First-principles data

BaSrICl3 (R3m) / HSE06 hybrid DFT / effective mass of electrons 0.37 mₑ
CdZn2S3 (No. 156), ε_biax = +1.6% in the (11-20) plane / DFT-LDA / effective mass of electrons 0.15 mₑ
SrInP (No. 156) / WC / effective mass of electrons 0.25 mₑ
SnPb3Te4 (No. 221) / r2SCAN meta-GGA (remark: doubtful: the gap is so narrow that the bands may be inverted) / effective mass of electrons 0.10 mₑ
Zn7Se3Te4 (R3m) / HSE06 hybrid DFT / effective mass of electrons 0.14 mₑ
Mg2CdZnS4 (P-4m2) / HSE06 hybrid DFT / effective mass of electrons 0.23 mₑ
Mg2PbS3 (No. 164) / r2SCAN meta-GGA / effective mass of electrons 0.42 mₑ
Mo3SiGe5 (No. 5) / HISS / effective mass of electrons 0.49 mₑ
Ag2WTe4 (I-42m) / rev-vdW-DF2 / effective mass of electrons 0.60 mₑ
AgCuCdSiS4 (I-4) / AK13 / effective mass of electrons 0.34 mₑ
BeCd2Hg2Se5 (No. 119) / AK13 / effective mass of electrons 0.17 mₑ
AgZn2AlO4 (I-42m) / HSE06 hybrid DFT / effective mass of electrons 0.30 mₑ
ordered Ba0.5Sr0.5WO4 (No. 82) / r2SCAN meta-GGA (remark: doubtful) / effective mass of electrons 1.99 mₑ
PCl3 (No. 173) / DFT-LDA (remark: doubtful) / effective mass of electrons 1.58 mₑ
Cs2CaMgP2 (No. 115) / r2SCAN meta-GGA / effective mass of electrons 0.34 mₑ
In3NbS4 (No. 217) / AM05 (remark: doubtful) / effective mass of electrons 0.82 mₑ